Computed values

We ran DFT (PBEsol) on the band of the Si-O stretch of OH bonded to Si (the lower in wavenumber of 2 such; one mode per cell) on α-quartz SiO2(0001), geminal silanol density 9.7 nm⁻² (in-plane cell area of 1.4 nm²) and found that its average bond length for the stretching mode is 1.648 Å.